Simulation summary

Compound & Space group & System & Functional & Remark & Result \\
\hline
OH-terminated amorphous HfO2 (6.7 OH nm⁻²) & - & surface Hf atom (bonded to 6 O, and to N of the adsorbate; 1.4 Å below the adsorbate-free surface's top heavy atom) beside intact adsorbed Sn(NMe2)4, surface concentration Γ = 0.84 nm⁻² & r²SCAN ΔSCF on r²SCAN+rVV10 geometries & its lab check passed, but had no case like this; one small patch, and a learned potential made the glass; its calibration, in a metal, may not carry over; at best metastable, as a reacted form is lower; a bond of the surface opens; less sure for a transition metal in a compound & Hf 4f7/2 BE (vs. E_vac of the adsorbate-free surface, one-point calibration to experiment) 21.09 eV \\
transformation of H2O2 plus Si(OH)2(SiH3)2 into H2O plus Si(OH)2(SiH3)(OSiH3) under aqueous conditions & - & non-ionized species at 1 mol·L⁻¹ in pure water, solvent not modeled explicitly & ωB97M-V/C-PCM//B3LYP-D4 & checked against only a few measurements & ΔG at 25 °C -548.6 kJ/mol \\
single Ni atom on freestanding monolayer 1H-MoS2 with one Mo and its six coordinating S atoms removed & - & - & r²SCAN+rVV10 & not checked against measurements; the empty opening is metastable; the atom falls into the opening, which then holds it; a hop in from further out wasn't calculated; leaving the opening costs more & activation energy for penetration of the sheet from the site where it lands 0.00 eV \\
SiCH3 on Ni/Si-terminated NiSi(111) & - & - & rev-vdW-DF2 & this method missed its lab check & ΔEf (vs. CH4(g), SiH4(g), H2(g)) -0.88 eV \\
CHCCHCHCO* → CCHCHCO* + CH* on Mo(110) & - & - & harmonic transition-state theory on rev-vdW-DF2 & this method missed its lab check on barriers & log10 kf(200 °C) in s⁻¹ 5.0; log10 kf(300 °C) in s⁻¹ 6.4; log10 kf(400 °C) in s⁻¹ 7.5; log10 of the backward rate constant in site⁻¹ s⁻¹ at 300 °C and unit coverages 4.3 \\
gas-phase dissociative electron attachment e⁻ + SiF2(NEtMe) → SiF2 + NEtMe⁻ & - & - & CCSD(T)//ωB97X-D3(BJ) & not checked against measurements & minimum energy thermochemically required for the reaction at 0 K 1.41 eV \\
the gas-phase dissociation YCl2(SMe)⁺ → YCl2⁺ + SMe & - & - & ωB97M-V//ωB97X-D3(BJ) & not checked against measurements & ΔE_diss(0 K) 1.68 eV \\
C & #227 & primary knock-on carbon atom, single 35.7 eV recoil event, 4 C nearest neighbours, 184-atom supercell at 0 K, initial velocity ~3° from [111] and 3° from the vector to one of those neighbours, aimed to miss the C atom 1.5 Å ahead by 0.1 Å & HSE06 on r²SCAN geometries & not checked against measurements & trajectory's peak potential energy above that of the defect-free crystal 29.25 eV \\
cobalt silicide CoSi2 & #225 & fluorite lattice, pulled along [221], free to deform laterally and in shear & DFT-r2SCAN & - & ΔV/V0 at 12.5% tensile strain 5.0 % \\
gaseous TiCpBr & - & name: bromo(cyclopentadienyl)titanium & ωB97M-V without VV10//ωB97X-D3(BJ) & not checked against measurements & orientationally averaged static electronic polarizability 15.8 Å³ \\
Cr(CO)6 on NH-terminated TiN(111), with 1 ML NH in the next-layer N sites & - & undissociated, 1.08 molecules/nm² & r²SCAN+rVV10 & not checked against measurements; an idealized termination & ΔE_ads (negative means binding) -0.42 eV \\
gaseous AlMe2(NEt2)⁻ & - & doublet, anion of: (diethylamido)dimethylaluminium & ωB97X-D3(BJ) & the ion is at best metastable & Al Hirshfeld charge 0.09 e; Hirshfeld charge q(CH3) of each methyl ligand -0.34 e; NEt2 ligand charge (Hirshfeld) -0.41 e; integrated spin density on the Al atom (Hirshfeld partitioning) 0.71; Hirshfeld spin population per CH3 ligand 0.1; Hirshfeld α − β electron population on the N(CH₂CH₃)₂ ligand 0.11 \\